Ga3BP2Sb2 (space group Cm, No. 8), +4.5% shear strain between [100] and [010] by PBEsol -> density of states within about 0.2 eV of the Fermi level 0.075 states/eV per atom, energy relative to the unstrained cell 5.772 meV/atom, shear stress 1.936 GPa
Al6Ga2Ir (space group P-62m, No. 189) by r2SCAN+rVV10 -> volume 16.3 Å³ per atom
Sn2CoCu4S7 (space group C2, No. 5) by optB86b-vdW (remark: not the ground state; doubtful: the gap is so narrow that the bands may be crossed or inverted) -> theoretical band gap 0.08 eV
Ba4Zr4O11 (space group Amm2) by MACE-MPA-0 (machine-learned potential) (remark: doubtful) -> formation energy -3.22 eV per atom
Pb3Hg2SSe4 (space group R3m, No. 160) by LDA -> volume 32.3 Å³ per atom
NiCuO2 (space group C2/c, No. 15) by CHGNet 0.3.0 (machine-learned potential) -> volume 10.7 Å³ per atom
AlZn5Ag4 (space group P4/mmm, No. 123) by MACE-MPA-0 (machine-learned potential) -> elastic constant C44 25.06 GPa, Poisson's ratio (Hill average) 0.371, longitudinal speed of sound in a polycrystal 3.594 km/s, transverse speed of sound in a polycrystal 1.630 km/s, elastic Debye temperature 216.9 K
MnAgF3 (space group Pm-3m, No. 221) by PBEsol -> bulk modulus 84 GPa
Ba2KO6Br (space group R-3, No. 148), on the lattice of KBa2O6I by PBEsol -> reflectance at 589 nm 14.32 %, refractive index at 589 nm 2.213, extinction coefficient at 589 nm 0.088, refractive index at 193 nm 2.598, extinction coefficient at 193 nm 0.538
PbTi5Si2 (space group I4/mcm, No. 140) by r2SCAN -> theoretical band gap 0.00 eV
Ni2AgCu6Sn3 (space group Imm2), at 20 GPa by PBEsol -> volume 12.5 Å³ per atom
Sn4La3Ge2 (space group C2/m, No. 12), on the lattice of La3Al4Ge2 by r2SCAN+SOC -> theoretical band gap 0.00 eV
NbZrSe4 (space group P2/m, No. 10), +3% uniaxial strain along [001], other dimensions held by GFN1-xTB (tight binding) (remark: doubtful: it relaxed to a cell whose proportions differ from the given one's by over 8%) -> density of states within about 0.2 eV of the Fermi level 1.292 states/eV per atom, energy relative to the unstrained cell 4.501 meV/atom, uniaxial stress, positive in tension 2.110 GPa
BaCaMn4Sb4 (space group Pm), on the lattice of BaCaMn4Bi4 by PBEsol -> net magnetic moment 1.38 μB per atom
Mg3PtAg2 (space group P4/mmm) by r2SCAN -> reflectance at 589 nm 73.41 %, refractive index at 589 nm 1.333, extinction coefficient at 589 nm 3.823, refractive index at 193 nm 0.819, extinction coefficient at 193 nm 1.387
Ga3AuSc3Ge2 (space group P-62m, No. 189) by r2SCAN+rVV10 -> density of states within about 0.2 eV of the Fermi level 0.505 states/eV per atom
FeRuNaP2 (space group C2, No. 5) by PET-OMat-S (machine-learned potential) -> shear modulus (Hill average) 67.24 GPa, Young's modulus (Hill average) 163.6 GPa, highest zone-centre vibration of the computed cell 412.9 cm⁻¹, energy relative to the I-4m2 order -17.62 meV/atom, Poisson's ratio (Hill average) 0.217, longitudinal speed of sound in a polycrystal 5.839 km/s
ZrPbN2 (space group R-3m, No. 166) by r2SCAN+SOC -> volume 14.8 Å³ per atom
RhCoAs2 (space group Pmc21, No. 26) by PBEsol -> volume 14.1 Å³ per atom
chromium(III) oxychloride (CrOCl), two-dimensional (2D) nanosheet, -0.5% uniaxial strain in its plane, at right angles to a shortest lattice vector by r2SCAN -> ionization potential 6.46 eV
TaMnNi5Rh (space group Pmmm), -0.8% uniaxial strain along [010] by r2SCAN -> volume 12.1 Å³ per atom
Sc2TlRbSe4 (space group P-6m2, No. 187) by r2SCAN -> elastic Debye temperature 246.1 K
Ca2Ga6SiGe (space group Amm2) by LDA -> formation energy -0.35 eV per atom
LaAu2Sn (space group R-3m) by MACE-MPA-0 (machine-learned potential) -> formation energy -0.73 eV per atom
tin(IV) fluoride (SnF4) (space group C2/c, No. 15) by rVV10 (remark: without LO-TO splitting) -> highest zone-center phonon frequency 501 cm⁻¹
Zn3Ni4Mg (space group P4/mmm, No. 123) by PBEsol -> theoretical band gap 0.00 eV
Ir6CrMo (space group P4/mmm, No. 123) by MACE-MPA-0 (machine-learned potential) -> shear modulus (Hill average) 230.3 GPa, Young's modulus (Hill average) 564.8 GPa, elastic constant C11 674.3 GPa, elastic constant C12 144.3 GPa, elastic constant C13 215.3 GPa, elastic constant C33 593.4 GPa
C10H11NTe (space group P-1, No. 2), at 4 GPa by optPBE-vdW -> theoretical smallest direct gap 2.522 eV
Zn7MgS7Se (space group P3m1, No. 156) by B3PW91 -> onset of strong absorption (10 per μm) 4.754 eV, reflectance at 589 nm 15.50 %, refractive index at 589 nm 2.299, extinction coefficient at 589 nm 0.000, refractive index at 193 nm 2.963, extinction coefficient at 193 nm 0.956
SnSi4O9 (space group C2, No. 5) by PBEsol (remark: without LO-TO splitting) -> highest zone-center phonon frequency 1067 cm⁻¹
BaSr2Hg4 (space group Immm) by HSE06 -> theoretical band gap 0.00 eV
Cr3MoNbC2 (space group Cm, No. 8), -1% uniaxial strain along [001] by PBEsol -> energy relative to the unstrained cell 0.563 meV/atom, uniaxial stress, positive in tension -1.637 GPa